Relaxed structures from a DFT study of Cu substituting for Si at the (111) twin boundary in MnP-type NiSi

They can include metastable forms and reference structures, such as a clean host or a free molecule. Learned potentials proposed many of the starting structures, and made any amorphous part.

A periodic cell (CuNi120Si119), relaxed in r2SCAN with the first 42 atoms held:
240
Lattice="10.3848 6.2326 0 -7.9396 6.2326 0 0 0 25.4229" pbc="T T T"
Ni 0.103 1.314 0
Ni -0.793 5.013 0
Ni 5.316 5.013 0
Ni -1.729 7.547 0
Ni 4.38 7.547 0
Ni 3.484 11.246 0
Si -4.029 7.242 1.133
Si 2.079 7.241 1.133
Si 8.188 7.241 1.133
Ni 2.18 2.553 1.3
Si -0.035 3.245 1.3
Si -2.482 4.264 1.333
Si 3.626 4.264 1.333
Ni 0.349 8.785 1.3
Ni 6.457 8.785 1.3
Si -1.867 9.478 1.3
Si 4.241 9.478 1.3
Si 1.794 10.497 1.333
Ni -4.705 5.041 1.553
Ni 1.403 5.041 1.553
Ni 7.512 5.041 1.553
Si -6.441 6.582 1.653
Si -0.333 6.581 1.653
Si 5.776 6.581 1.653
Si -6.441 6.582 23.769
Si -0.333 6.581 23.769
Si 5.776 6.581 23.769
Ni -4.705 5.041 23.87
Ni 1.403 5.041 23.87
Ni 7.512 5.041 23.87
Ni 2.18 2.553 24.123
Si -0.035 3.245 24.123
Si -2.482 4.264 24.09
Si 3.626 4.264 24.09
Ni 0.349 8.785 24.123
Ni 6.457 8.785 24.123
Si -1.867 9.478 24.123
Si 4.241 9.478 24.123
Si 1.794 10.497 24.09
Si -4.029 7.242 24.29
Si 2.079 7.241 24.29
Si 8.188 7.241 24.29
Ni -2.556 6.247 2.488
Ni 3.551 6.244 2.488
Ni 9.66 6.246 2.487
Ni -1.701 2.528 2.757
Ni -3.53 8.759 2.759
Ni 2.577 8.76 2.758
Si 2.136 2.18 3.509
Si 0.3 8.409 3.505
Si 6.407 8.409 3.505
Ni 0.421 3.695 3.675
Ni -1.415 9.927 3.682
Ni 4.697 9.93 3.676
Si -4.295 5.484 3.813
Si 1.814 5.481 3.815
Si 7.921 5.477 3.811
Si -1.831 4.499 3.89
Si 4.275 4.494 3.899
Si 2.446 10.731 3.892
Ni -6.527 6.246 4.006
Ni -0.419 6.244 4.006
Ni 5.687 6.241 4.004
Si -0.311 1.536 4.245
Si 3.966 7.768 4.25
Si -2.142 7.766 4.255
Ni -4.398 7.481 5.002
Ni 1.708 7.479 4.998
Ni 7.815 7.475 4.994
Ni -3.55 3.74 5.245
Ni 0.728 9.967 5.247
Ni 2.557 3.74 5.261
Si 0.298 3.428 5.963
Si -1.531 9.656 5.973
Si 4.58 9.659 5.963
Ni -1.406 4.964 6.174
Ni 4.7 4.956 6.188
Ni 2.876 11.191 6.178
Si -6.124 6.739 6.33
Si -0.008 6.726 6.334
Si 6.098 6.718 6.324
Si -3.662 5.732 6.398
Si 2.443 5.734 6.4
Si 8.55 5.721 6.391
Ni -0.44 1.25 6.525
Ni -2.266 7.494 6.546
Ni 3.848 7.494 6.536
Si -2.144 2.791 6.755
Si 3.952 2.785 6.782
Si 2.131 9.018 6.76
Ni 1.686 2.493 7.504
Ni -0.128 8.705 7.491
Ni 5.983 8.706 7.474
Ni -5.382 4.98 7.722
Ni 0.724 4.989 7.724
Ni 6.836 4.972 7.728
Si -1.537 4.697 8.463
Si 4.584 4.687 8.478
Si 2.752 10.916 8.468
Ni -3.272 6.211 8.711
Ni 2.866 6.21 8.702
Ni 8.952 6.19 8.702
Si -0.018 1.658 8.809
Si -1.848 7.943 8.835
Si 4.267 7.949 8.829
Si -5.489 6.973 8.928
Si 6.721 6.964 8.931
Ni -2.281 2.52 9.032
Si 0.638 6.948 8.99
Ni 2.021 8.748 9.04
Ni 3.831 2.543 9.078
Si -3.974 4.041 9.206
Si 0.315 10.266 9.218
Si 2.121 4.079 9.251
Ni -0.106 3.619 9.805
Ni 5.999 3.696 9.946
Ni 4.147 9.927 9.95
Ni -1.144 6.225 10.217
Ni -7.223 6.197 10.257
Ni 4.969 6.21 10.258
Si 2.688 5.843 11.091
Si -3.302 5.856 11.074
Si 8.879 5.889 11.057
Ni -5.035 7.377 11.175
Ni 7.171 7.444 11.18
Ni 1.061 7.47 11.232
Si 0.688 2.009 11.354
Si 4.4 2.948 11.416
Si -1.709 3.061 11.381
Ni 2.266 3.586 11.411
Ni -3.973 3.659 11.405
Si -1.144 8.177 11.382
Si 4.942 8.204 11.376
Si 2.489 9.227 11.408
Ni 0.266 9.931 11.427
Cu 0.385 5.073 11.594
Si -5.706 5.197 11.572
Si 6.477 5.236 11.573
Ni -1.014 1.234 12.683
Ni 4.196 4.915 12.706
Ni -2.844 7.44 12.722
Ni 3.257 7.447 12.702
Ni 2.359 11.16 12.698
Ni -1.913 4.924 12.756
Si -5.736 5.223 13.839
Si 0.356 5.24 13.778
Si 6.492 5.219 13.841
Si 0.662 1.978 14.023
Si -1.782 2.975 13.997
Si 4.314 2.989 14.006
Ni -4 3.678 14.002
Ni 2.089 3.702 13.978
Si -1.163 8.205 14.045
Si 4.94 8.201 14.038
Si 2.5 9.222 13.998
Ni 0.286 9.915 14.011
Ni -5.061 7.428 14.25
Ni 1.055 7.427 14.234
Si 8.902 5.894 14.347
Ni 7.16 7.422 14.25
Si -3.329 5.88 14.369
Si 2.782 5.887 14.358
Ni -7.207 6.225 15.187
Ni -1.094 6.211 15.178
Ni 5.008 6.216 15.187
Ni -0.118 3.715 15.462
Ni 5.983 3.705 15.464
Ni 4.155 9.938 15.464
Si -3.961 4.053 16.21
Si 2.144 4.06 16.189
Si 0.317 10.292 16.211
Ni -2.249 2.534 16.373
Ni 3.857 2.537 16.374
Ni 2.025 8.771 16.368
Si -5.475 6.987 16.512
Si 0.639 6.978 16.498
Si 6.743 6.983 16.511
Si -0.001 1.738 16.59
Si -1.831 7.96 16.591
Si 4.277 7.966 16.596
Ni -3.245 6.222 16.71
Ni 2.872 6.221 16.71
Ni 8.977 6.225 16.703
Si -1.518 4.697 16.945
Si 4.589 4.693 16.953
Si 2.759 10.932 16.952
Ni -5.373 4.987 17.698
Ni 0.74 4.987 17.694
Ni 6.844 4.986 17.697
Ni 1.714 2.497 17.939
Ni -0.115 8.72 17.944
Ni 5.994 8.722 17.948
Si -2.132 2.797 18.661
Si 3.973 2.795 18.664
Si 2.144 9.03 18.658
Ni -0.425 1.267 18.881
Ni -2.257 7.499 18.881
Ni 3.854 7.5 18.883
Si -3.653 5.735 19.025
Si 2.457 5.736 19.024
Si 8.567 5.735 19.021
Si -6.111 6.739 19.099
Si -0.002 6.731 19.096
Si 6.107 6.731 19.103
Ni -1.396 4.967 19.237
Ni 4.711 4.966 19.241
Ni 2.884 11.199 19.243
Si 0.311 3.437 19.459
Si -1.52 9.668 19.458
Si 4.589 9.668 19.461
Ni -3.538 3.742 20.174
Ni 2.568 3.744 20.172
Ni 0.739 9.976 20.173
Ni -4.388 7.481 20.429
Ni 1.717 7.483 20.423
Ni 7.827 7.481 20.428
Si -0.302 1.539 21.171
Si -2.134 7.771 21.171
Si 3.973 7.77 21.172
Ni -6.519 6.246 21.418
Ni -0.412 6.246 21.416
Ni 5.697 6.244 21.419
Si -1.822 4.5 21.529
Si 4.284 4.5 21.53
Si 2.454 10.733 21.531
Si -4.288 5.482 21.611
Si 1.819 5.484 21.61
Si 7.929 5.481 21.609
Ni 0.428 3.698 21.748
Ni -1.405 9.93 21.747
Ni 4.703 9.93 21.748
Si 2.14 2.18 21.917
Si 0.308 8.412 21.916
Si 6.415 8.411 21.917
Ni -1.696 2.528 22.664
Ni -3.527 8.761 22.665
Ni 2.58 8.761 22.664
Ni -2.554 6.247 22.934
Ni 3.555 6.247 22.936
Ni 9.662 6.248 22.933

A periodic cell (CuNi120Si119), relaxed in r2SCAN with the first 42 atoms held:
240
Lattice="10.3848 6.2326 0 -7.9396 6.2326 0 0 0 25.4229" pbc="T T T"
Ni 0.103 1.314 0
Ni -0.793 5.013 0
Ni 5.316 5.013 0
Ni -1.729 7.547 0
Ni 4.38 7.547 0
Ni 3.484 11.246 0
Si -4.029 7.242 1.133
Si 2.079 7.241 1.133
Si 8.188 7.241 1.133
Ni 2.18 2.553 1.3
Si -0.035 3.245 1.3
Si -2.482 4.264 1.333
Si 3.626 4.264 1.333
Ni 0.349 8.785 1.3
Ni 6.457 8.785 1.3
Si -1.867 9.478 1.3
Si 4.241 9.478 1.3
Si 1.794 10.497 1.333
Ni -4.705 5.041 1.553
Ni 1.403 5.041 1.553
Ni 7.512 5.041 1.553
Si -6.441 6.582 1.653
Si -0.333 6.581 1.653
Si 5.776 6.581 1.653
Si -6.441 6.582 23.769
Si -0.333 6.581 23.769
Si 5.776 6.581 23.769
Ni -4.705 5.041 23.87
Ni 1.403 5.041 23.87
Ni 7.512 5.041 23.87
Ni 2.18 2.553 24.123
Si -0.035 3.245 24.123
Si -2.482 4.264 24.09
Si 3.626 4.264 24.09
Ni 0.349 8.785 24.123
Ni 6.457 8.785 24.123
Si -1.867 9.478 24.123
Si 4.241 9.478 24.123
Si 1.794 10.497 24.09
Si -4.029 7.242 24.29
Si 2.079 7.241 24.29
Si 8.188 7.241 24.29
Ni -2.554 6.249 2.486
Ni 3.555 6.249 2.486
Ni 9.662 6.249 2.489
Ni -1.694 2.527 2.759
Ni -3.528 8.761 2.759
Ni 2.581 8.762 2.757
Si 2.138 2.178 3.507
Si 0.305 8.414 3.504
Si 6.415 8.414 3.504
Ni 0.426 3.696 3.676
Ni -1.407 9.931 3.677
Ni 4.703 9.934 3.676
Si -4.289 5.488 3.814
Si 1.818 5.482 3.81
Si 7.927 5.484 3.813
Si -1.824 4.501 3.885
Si 4.283 4.5 3.889
Si 2.452 10.734 3.89
Ni -6.521 6.246 4.005
Ni -0.413 6.247 4
Ni 5.694 6.245 4
Si 3.976 7.774 4.247
Si -0.304 1.535 4.262
Si -2.137 7.77 4.252
Ni -4.394 7.484 5.002
Ni 1.721 7.485 4.985
Ni 7.827 7.484 4.991
Ni -3.54 3.746 5.244
Ni 2.569 3.744 5.245
Ni 0.736 9.979 5.247
Si 0.308 3.432 5.963
Si -1.522 9.665 5.964
Si 4.592 9.672 5.965
Ni -1.398 4.971 6.165
Ni 4.713 4.965 6.175
Ni 2.884 11.197 6.176
Si -6.113 6.735 6.332
Si -0.001 6.736 6.313
Si 6.108 6.731 6.317
Si -3.657 5.736 6.404
Si 2.459 5.739 6.386
Si 8.572 5.742 6.399
Ni -2.259 7.5 6.54
Ni 3.855 7.5 6.533
Ni -0.422 1.274 6.561
Si -2.131 2.8 6.751
Si 3.968 2.796 6.768
Si 2.143 9.025 6.753
Ni 1.71 2.492 7.477
Ni -0.115 8.722 7.475
Ni 5.999 8.725 7.471
Ni -5.373 4.991 7.738
Ni 0.743 4.993 7.701
Ni 6.854 4.982 7.72
Si -1.529 4.713 8.447
Si 4.596 4.69 8.465
Si 2.765 10.907 8.459
Ni -3.249 6.225 8.721
Ni 2.875 6.216 8.701
Ni 8.985 6.219 8.706
Si 4.288 7.949 8.822
Si -1.829 7.959 8.828
Si 0.038 1.718 8.921
Si -5.487 6.999 8.945
Si 0.641 6.974 8.907
Si 6.758 6.982 8.896
Ni -2.238 2.536 9.03
Ni 2.032 8.756 9.04
Ni 3.855 2.547 9.056
Si -3.95 4.048 9.215
Si 2.126 4.048 9.216
Si 0.33 10.29 9.213
Ni -0.135 3.747 9.875
Ni 6.008 3.705 9.945
Ni 4.172 9.911 9.952
Ni -7.207 6.132 10.18
Ni -1.086 6.219 10.231
Ni 5.023 6.207 10.222
Si 2.805 5.897 11.048
Si -3.288 5.859 11.067
Si 8.928 5.894 11.056
Ni 7.166 7.416 11.143
Ni -4.974 7.397 11.153
Ni 1.057 7.409 11.175
Si -1.688 2.942 11.41
Si 4.369 2.978 11.41
Ni -3.955 3.661 11.417
Ni 2.21 3.729 11.398
Si -1.156 8.197 11.382
Si 4.956 8.196 11.38
Si 2.505 9.21 11.405
Ni 0.293 9.907 11.414
Cu 0.623 1.979 11.481
Si 0.394 5.154 11.549
Si -5.707 5.237 11.553
Si 6.516 5.226 11.569
Ni -1.922 4.9 12.721
Ni 4.206 4.921 12.715
Ni -2.845 7.439 12.719
Ni 3.252 7.444 12.709
Ni 2.35 11.14 12.713
Ni -1.186 1.145 12.787
Si -5.753 5.203 13.825
Si 0.364 5.198 13.823
Si 6.47 5.196 13.841
Si 0.628 1.939 13.919
Si -1.811 2.958 14.005
Si 4.31 2.975 14.001
Ni 2.09 3.646 13.992
Ni -4.018 3.666 14.014
Si 4.924 8.19 14.048
Si 2.485 9.205 14.005
Ni 0.268 9.885 14.023
Si -1.174 8.183 14.052
Ni -5.08 7.411 14.217
Si 2.775 5.855 14.348
Ni 1.047 7.4 14.253
Ni 7.115 7.394 14.293
Si 8.867 5.84 14.399
Si -3.341 5.869 14.357
Ni -7.226 6.212 15.171
Ni -1.11 6.198 15.185
Ni 4.992 6.2 15.195
Ni -0.142 3.685 15.451
Ni 5.969 3.686 15.471
Ni 4.145 9.925 15.468
Si -3.969 4.042 16.215
Si 2.124 4.033 16.194
Si 0.301 10.277 16.224
Ni -2.262 2.519 16.384
Ni 3.841 2.522 16.367
Ni 2.013 8.758 16.372
Si -5.487 6.97 16.488
Si 0.621 6.969 16.51
Si 6.727 6.964 16.534
Si -0.004 1.719 16.571
Si -1.844 7.946 16.598
Si 4.26 7.951 16.601
Ni -3.253 6.204 16.709
Ni 2.852 6.203 16.698
Ni 8.966 6.21 16.725
Si -1.524 4.679 16.95
Si 4.574 4.68 16.955
Si 2.751 10.921 16.951
Ni -5.383 4.978 17.695
Ni 0.728 4.973 17.695
Ni 6.83 4.969 17.711
Ni 1.706 2.477 17.941
Ni -0.127 8.709 17.952
Ni 5.981 8.712 17.952
Si -2.142 2.787 18.667
Si 3.963 2.783 18.658
Si 2.133 9.02 18.662
Ni -0.434 1.259 18.877
Ni -2.266 7.488 18.884
Ni 3.84 7.49 18.884
Si -3.661 5.723 19.023
Si 2.448 5.724 19.019
Si 8.555 5.728 19.03
Si -6.119 6.725 19.098
Si -0.009 6.719 19.102
Si 6.093 6.722 19.108
Ni -1.404 4.956 19.242
Ni 4.7 4.953 19.245
Ni 2.872 11.191 19.241
Si 0.305 3.425 19.456
Si -1.531 9.655 19.466
Si 4.579 9.663 19.461
Ni -3.546 3.734 20.178
Ni 2.563 3.735 20.174
Ni 0.731 9.968 20.177
Ni -4.397 7.474 20.425
Ni 1.711 7.473 20.427
Ni 7.819 7.475 20.431
Si -0.308 1.532 21.168
Si -2.14 7.764 21.173
Si 3.968 7.766 21.172
Ni -6.524 6.241 21.418
Ni -0.415 6.24 21.419
Ni 5.691 6.239 21.422
Si -1.827 4.495 21.531
Si 4.279 4.494 21.531
Si 2.449 10.729 21.53
Si -4.293 5.477 21.611
Si 1.816 5.476 21.61
Si 7.923 5.476 21.613
Ni 0.423 3.692 21.745
Ni 4.699 9.925 21.749
Ni -1.409 9.924 21.752
Si 2.135 2.174 21.917
Si 0.304 8.405 21.918
Si 6.411 8.407 21.92
Ni -1.698 2.525 22.665
Ni -3.531 8.758 22.665
Ni 2.578 8.759 22.665
Ni -2.556 6.245 22.934
Ni 3.551 6.244 22.933
Ni 9.66 6.245 22.933

A periodic cell (CuNi120Si119), relaxed in r2SCAN with the first 42 atoms held:
240
Lattice="10.3848 6.2326 0 -7.9396 6.2326 0 0 0 25.4229" pbc="T T T"
Ni 0.103 1.314 0
Ni -0.793 5.013 0
Ni 5.316 5.013 0
Ni -1.729 7.547 0
Ni 4.38 7.547 0
Ni 3.484 11.246 0
Si -4.029 7.242 1.133
Si 2.079 7.241 1.133
Si 8.188 7.241 1.133
Ni 2.18 2.553 1.3
Si -0.035 3.245 1.3
Si -2.482 4.264 1.333
Si 3.626 4.264 1.333
Ni 0.349 8.785 1.3
Ni 6.457 8.785 1.3
Si -1.867 9.478 1.3
Si 4.241 9.478 1.3
Si 1.794 10.497 1.333
Ni -4.705 5.041 1.553
Ni 1.403 5.041 1.553
Ni 7.512 5.041 1.553
Si -6.441 6.582 1.653
Si -0.333 6.581 1.653
Si 5.776 6.581 1.653
Si -6.441 6.582 23.769
Si -0.333 6.581 23.769
Si 5.776 6.581 23.769
Ni -4.705 5.041 23.87
Ni 1.403 5.041 23.87
Ni 7.512 5.041 23.87
Ni 2.18 2.553 24.123
Si -0.035 3.245 24.123
Si -2.482 4.264 24.09
Si 3.626 4.264 24.09
Ni 0.349 8.785 24.123
Ni 6.457 8.785 24.123
Si -1.867 9.478 24.123
Si 4.241 9.478 24.123
Si 1.794 10.497 24.09
Si -4.029 7.242 24.29
Si 2.079 7.241 24.29
Si 8.188 7.241 24.29
Ni -2.554 6.245 2.486
Ni 3.553 6.246 2.487
Ni 9.663 6.246 2.487
Ni -1.694 2.526 2.757
Ni -3.528 8.758 2.757
Ni 2.581 8.757 2.759
Si 2.138 2.173 3.504
Si 0.312 8.404 3.509
Si 6.413 8.406 3.501
Ni 0.427 3.695 3.681
Ni -1.402 9.923 3.669
Ni 4.7 9.923 3.679
Si -4.288 5.472 3.811
Si 1.821 5.478 3.814
Si 7.927 5.478 3.809
Si -1.823 4.496 3.891
Si 4.286 4.497 3.888
Si 2.452 10.729 3.889
Ni -6.518 6.239 4.002
Ni -0.412 6.24 4.012
Ni 5.697 6.241 3.998
Si -0.298 1.536 4.249
Si -2.134 7.765 4.244
Si 3.971 7.761 4.252
Ni -4.388 7.471 4.99
Ni 1.716 7.467 5.005
Ni 7.832 7.482 4.982
Ni -3.538 3.729 5.241
Ni 2.57 3.735 5.242
Ni 0.736 9.969 5.247
Si 0.321 3.429 5.975
Si -1.521 9.652 5.957
Si 4.593 9.655 5.967
Ni -1.392 4.95 6.183
Ni 4.713 4.957 6.171
Ni 2.889 11.188 6.171
Si -6.102 6.722 6.328
Si 0.009 6.705 6.347
Si 6.112 6.724 6.311
Si -3.655 5.717 6.388
Si 2.459 5.715 6.416
Si 8.577 5.738 6.376
Ni -0.416 1.26 6.537
Ni -2.25 7.476 6.526
Ni 3.851 7.483 6.541
Si 3.979 2.783 6.738
Si -2.136 2.781 6.756
Si 2.141 9.016 6.755
Ni 1.72 2.473 7.482
Ni -0.119 8.705 7.483
Ni 5.99 8.704 7.481
Ni -5.37 4.973 7.729
Ni 6.871 4.985 7.682
Ni 0.764 4.953 7.763
Si 4.6 4.649 8.464
Si -1.508 4.672 8.471
Si 2.769 10.911 8.456
Ni -3.236 6.184 8.697
Ni 2.871 6.174 8.739
Ni 8.985 6.211 8.699
Si 0.007 1.72 8.823
Si -1.837 7.931 8.821
Si 4.275 7.925 8.826
Si -5.458 6.972 8.948
Si 0.642 6.954 8.931
Si 6.747 6.95 8.912
Ni -2.253 2.508 9.042
Ni 3.892 2.488 8.982
Ni 2.035 8.743 9.039
Si -3.955 4.035 9.214
Si 0.361 10.29 9.187
Si 2.194 3.982 9.289
Ni 6.122 3.718 9.816
Ni 4.154 9.908 9.945
Ni -0.132 3.682 9.962
Ni -7.229 6.192 10.222
Ni -1.12 6.207 10.24
Ni 4.999 6.175 10.223
Si 2.791 5.847 11.117
Si -3.355 5.883 11.057
Si 8.866 5.875 11.057
Ni -5.106 7.38 11.216
Ni 1.022 7.418 11.181
Ni 7.129 7.394 11.18
Si -1.262 8.244 11.343
Si 0.641 1.948 11.375
Si -1.805 2.966 11.405
Cu 4.376 3.109 11.396
Ni -4.02 3.652 11.414
Si 4.91 8.17 11.38
Si 2.479 9.218 11.404
Ni 0.275 9.898 11.4
Ni 2.029 3.687 11.491
Si 6.444 5.146 11.564
Si -5.749 5.194 11.571
Si 0.352 5.222 11.583
Ni -1.05 1.212 12.714
Ni -1.935 4.9 12.696
Ni -2.846 7.39 12.734
Ni 3.208 7.486 12.725
Ni 2.34 11.161 12.699
Ni 4.207 5.075 12.851
Si -5.755 5.225 13.838
Si 0.36 5.223 13.849
Si 6.476 5.248 13.836
Si 4.294 2.986 13.854
Si 0.649 1.985 14.031
Si -1.799 2.99 14.007
Ni -4.021 3.683 14.01
Ni 2.103 3.689 14.039
Si -1.192 8.219 14.018
Si 4.912 8.212 14.04
Si 2.465 9.243 14.015
Ni 0.254 9.926 14.001
Ni -5.08 7.429 14.226
Ni 1.021 7.439 14.251
Ni 7.14 7.436 14.252
Si -3.344 5.877 14.365
Si 2.753 5.914 14.396
Si 8.876 5.889 14.365
Ni -7.227 6.23 15.189
Ni -1.125 6.236 15.183
Ni 4.993 6.233 15.195
Ni 5.943 3.713 15.427
Ni -0.144 3.712 15.472
Ni 4.133 9.948 15.474
Si -3.979 4.065 16.213
Si 2.126 4.073 16.228
Si 0.285 10.292 16.203
Ni 3.831 2.554 16.336
Ni -2.267 2.546 16.378
Ni 2.005 8.778 16.38
Si -5.488 6.997 16.501
Si 0.61 6.994 16.512
Si 6.726 6.991 16.514
Si -0.017 1.74 16.598
Si -1.862 7.991 16.587
Si 4.262 7.973 16.601
Ni -3.258 6.232 16.707
Ni 2.846 6.237 16.73
Ni 8.958 6.227 16.71
Si 4.573 4.7 16.943
Si -1.536 4.71 16.954
Si 2.738 10.937 16.957
Ni -5.39 4.997 17.698
Ni 0.714 4.998 17.707
Ni 6.826 4.993 17.698
Ni -0.134 8.732 17.945
Ni 1.701 2.497 17.952
Ni 5.981 8.732 17.952
Si 3.958 2.798 18.64
Si -2.144 2.804 18.665
Si 2.127 9.034 18.666
Ni -0.44 1.272 18.883
Ni -2.27 7.507 18.879
Ni 3.838 7.508 18.886
Si -3.664 5.741 19.022
Si 2.443 5.741 19.032
Si 8.551 5.739 19.024
Si -6.124 6.739 19.101
Si -0.017 6.745 19.106
Si 6.09 6.739 19.102
Ni -1.408 4.974 19.245
Ni 4.699 4.968 19.236
Ni 2.867 11.205 19.245
Si 0.298 3.442 19.464
Si -1.536 9.673 19.458
Si 4.576 9.678 19.462
Ni -3.549 3.749 20.176
Ni 2.563 3.745 20.172
Ni 0.725 9.98 20.176
Ni -4.399 7.488 20.422
Ni 1.709 7.486 20.433
Ni 7.816 7.485 20.427
Si -0.31 1.539 21.172
Si -2.142 7.773 21.169
Si 3.967 7.775 21.173
Ni -6.526 6.248 21.419
Ni -0.418 6.248 21.42
Ni 5.689 6.248 21.418
Si -1.829 4.501 21.532
Si 4.279 4.501 21.528
Si 2.447 10.734 21.531
Si -4.294 5.489 21.61
Si 1.814 5.484 21.612
Si 7.92 5.487 21.613
Ni -1.413 9.934 21.746
Ni 0.421 3.699 21.75
Ni 4.698 9.934 21.75
Si 2.134 2.182 21.917
Si 0.299 8.416 21.92
Si 6.409 8.415 21.918
Ni -1.701 2.529 22.665
Ni -3.532 8.763 22.664
Ni 2.576 8.763 22.667
Ni -2.556 6.249 22.935
Ni 3.552 6.248 22.934
Ni 9.66 6.248 22.935
